When Ni3Ge4 (space group R-3m) is calculated with MACE-MPA-0 (machine-learned potential), the formation energy per atom is -0.22 eV/atom.
When SnTi2S4Te2 (space group Cm) is calculated with HSE, the density of states within about 0.2 eV of the Fermi energy is 0.179 states/eV per atom.
We ran GGA-PBEsol on VFeCoGa (space group F-43m) (-0.8% uniaxial strain along [001]) and found that its mean atomic volume is 11.3 Å³/atom.
When Nb7Mo (space group P4/mmm) (-0.75% biaxial strain in the (110) plane) is calculated with GGA-PBEsol, the mean atomic volume is 17.1 Å³/atom.
When RuNb7 (space group Im-3m) is calculated with r²SCAN, the density of states within about 0.2 eV of the Fermi energy is 1.089 states/eV per atom.
We ran GGA-PBEsol on SnMn4C2As (space group P-6m2) (remark: not the ground state; without LO-TO splitting) and found that its highest phonon wavenumber at q = 0 (without LO–TO splitting) is 607 1/cm.
When ordered PbSnSe0.5Te0.75S0.75 (space group Pm) is calculated with r²SCAN, the formation energy per atom is -0.44 eV/atom.
When NiMn3Y2Si4 (space group P-4m2) is calculated with r²SCAN (remark: doubtful), the formation energy per atom is -0.69 eV/atom.
We ran GGA-PBEsol on Ni2PdZrSi4 (space group Pm) and found that its average distance from the Zr site to its 14 nearest neighbors is 2.947 Å.
We ran r²SCAN on Sn4Ti6Zr (space group R-3m) (+2% biaxial strain in the (0001) plane) and found that its density of states within about 0.4 eV of the Fermi energy is 1.011 states/eV per atom, its strain energy per atom is 10.41 meV atom⁻¹ and its mean in-plane stress σ∥ (positive = tensile) is 4.282 GPa.
When ordered Mg0.5Zn0.5Ag2SiS4 (space group Amm2) is calculated with SOGGA11 (remark: doubtful: it includes the strain energy of another functional's geometry), the formation energy per atom is -0.41 eV/atom.
We ran HSE on Y6WS12 (space group R-3) and found that its calculated E_gap is 1.30 eV.